Simulation summary

r2SCAN meta-GGA run on LiMgVO4 [Cmcm], (011) surface finished: surface energy = 0.83 J/m²
r2SCAN, against HSE06's band edges run on Be2SnSiAs4 [I-4, No. 82], arsenic antisite on the tin site (AsSn) finished: defect's donor level, below the conduction-band bottom = 0.57 eV, defect's deepest level, from the nearer band edge = 0.57 eV